DFT results

- amorphous HfO2 with 6.7 OH per nm², reaction O-H* + HfCl4 → O-HfCl3* + HCl at a full inhibitor layer of phenylphosphonic acid (bound by PhPO3H2 + OH* → PC6H5O3* + H* + H2O; 3.3 per nm²), less one molecule per cell,, 1.19 nm² cell, gas at 10 Pa: transition-state theory on optB88-vdW//r²SCAN+rVV10 (remark: not checked against measurements; from a constrained structure, not a true saddle; one patch of a glass that a learned potential made; the true top may be higher; with estimated vibrations) log10(r_net / s⁻¹) per site at 150 °C, competing reactions neglected -0.1, log10(r_net / s⁻¹) per site at 250 °C, competing reactions neglected 2.3, log10(r_net / s⁻¹) per site at 350 °C, competing reactions neglected 3.0
- clean copper (111) surface, reaction [C5H7N2]* + Ru(tmm)(CO)3 → [C5H7N2]Ru(tmm)(CO)2* + CO (Ru(tmm)(CO)3 = tricarbonyl(trimethylenemethane)ruthenium) at a full inhibitor layer of 1,3-dimethylimidazol-2-ylidene (bound by IMe → C5H7N2* + ½ H2; 3.4 per nm²), less one molecule per cell,, in-plane cell area 1.48 nm², pressure of the gas 10 Pa: transition-state theory on r²SCAN+rVV10 (remark: not checked against measurements; from a constrained structure, not a true saddle; the final products' energy is unknown; with estimated vibrations) log10(r_net / s⁻¹) per site at 150 °C, competing reactions neglected -33.0, log10(r_net / s⁻¹) per site at 250 °C, competing reactions neglected -26.9, log10(r_net / s⁻¹) per site at 350 °C, competing reactions neglected -22.7
- methylated amorphous SiO2 (a model of SiOCH), with 2.8 Si-CH3 and 1.4 OH per nm², carrying the product of Mo(CO)6 → Mo(CO)5* + CO, reaction Mo(CO)5* + H2 → Mo(CO)4(H2)* + CO, in-plane cell area 1.45 nm², pressure of the gas 10 Pa: transition-state theory on optB88-vdW//r²SCAN+rVV10 (remark: not checked against measurements; one patch of a glass that a learned potential made; the ligand could probably leave far faster unaided; the slab may have a lower form) common logarithm of the forward reaction rate coefficient (per second, from the adsorbed state) at 250 °C 0.8
- native oxide of molybdenum, modeled as amorphous MoO3 with 4.1 OH per nm², H2O adsorbed on a full inhibitor layer of bis(dimethylamino)dimethylsilane (bound by SiMe2(NMe2)2 + H* → SiC4H12N* + C2H7N; 2.0 per nm²), 1.46 nm² periodic slab model: rev-vdW-DF2//r²SCAN+rVV10 (remark: r2SCAN+rVV10 missed its lab check on layers' densities and losses; one patch of a glass that a learned potential made) E_ads of the molecule (negative = bound) -0.74 eV
- clean cobalt (0001) surface, reaction HfCp2Cl2 → C10H9Cl2Hf* + H* (by C-H scission; HfCp2Cl2 = dichlorobis(cyclopentadienyl)hafnium), 0.84 nm² periodic slab model: rev-vdW-DF2//r²SCAN+rVV10 (remark: r2SCAN+rVV10 missed its lab check on barriers; crowded by its periodic images; the adsorbed molecule has a nearly broken bond) energy barrier with respect to the adsorbed state 0.90 eV
- O-terminated TiN(111) with 1 ML O on the sites of the next N layer and H on 1/3 of the O atoms, reaction O-[C6H11]* + Ru(EtCp)2 → O-Ru(EtCp)* + [C6H11]EtCp (Ru(EtCp)2 = bis(ethylcyclopentadienyl)ruthenium) at a full inhibitor layer of 3-hexyne (bound by hexyne + H* → C6H11*; 3.1 per nm²), less one molecule per cell,, in-plane cell area 1.62 nm², pressure of the gas 10 Pa: transition-state theory on rev-vdW-DF2//r²SCAN+rVV10 (remark: not checked against measurements; a surface atom is drawn up, over an unknown barrier; from a constrained structure, not a true saddle; other bonds change too; with estimated vibrations) common logarithm of the forward reaction rate coefficient (per second, from the adsorbed state) at 250 °C -38.5
- β-Si3N4(0001) with 6.0 OH and 6.0 NH per nm², carrying the product of O-H* + MoCp2H2 → O-MoH(C5H5)2* + H2, H2 adsorbed, 1.50 nm² cell: transition-state theory on ωB97M-V//r²SCAN+rVV10 (remark: not checked against measurements; the slab has a lower form) log10 of the rate constant for non-dissociative desorption in s⁻¹ at 150 °C 12.5, log10 of the rate constant for non-dissociative desorption in s⁻¹ at 250 °C 12.5, log10 of the rate constant for non-dissociative desorption in s⁻¹ at 350 °C 12.5, log10 of the rate constant for non-dissociative desorption in s⁻¹ at 450 °C 12.5
- amorphous Ta2O5 with 4.7 OH per nm², reaction MoCl5 → MoCl4* + Cl* at a full inhibitor layer of trimethoxy(propyl)silane (bound by Si(nPr)(OMe)3 + H* → SiC5H13O2* + CH4O; 1.6 per nm²), less one molecule per cell,, 1.27 nm² cell, gas at 10 Pa: transition-state theory on HSE06-D3(BJ)//r²SCAN+rVV10 (remark: not checked against measurements; from a constrained structure, not a true saddle; in the adsorbed product the ligand only bridges to the surface; no saddle was found; one patch of a glass that a learned potential made; the product can fall back, so it assumes a further step that takes 1 s; the slab has a lower form; with estimated vibrations) log10(r_net / s⁻¹) per site at 250 °C, competing reactions neglected -1.4, log10(r_net / s⁻¹) per site at 400 °C, competing reactions neglected -3.1, log10(r_net / s⁻¹) per site at 550 °C, competing reactions neglected -5.0